| Formula | Space group | System | Functional | Remark | Result |
|---|---|---|---|---|---|
| rhombohedral Ba2LaBiO6 | R-3, no. 148 | - | DFT-HSE06 | - | conduction-band effective mass 0.50 m₀ |
| monoclinic ordered Ga0.25Al0.75As0.5P0.25Sb0.25 | Pm, no. 6 | - | r²SCAN+D3(BJ) | - | computed minimum vertical band gap 0.571 eV |
| trigonal KNaPH | P3m1, no. 156 | - | MACE-MPA-0 (machine-learned potential) | - | second-order elastic constant C44 5.37 GPa; VRH Poisson's ratio 0.302; longitudinal acoustic velocity (polycrystalline average) 4.352 km s⁻¹; polycrystalline transverse sound velocity 2.317 km s⁻¹; elastic Debye temperature θD 271.4 K |
| rhombohedral SrCaPt3Zn | R3m, no. 160 | +1.5% strain along the [1-100] axis, no transverse cell relaxation | DFT-r2SCAN | without LO-TO splitting | highest phonon wavenumber at q = 0 (without LO–TO splitting) 211 1/cm |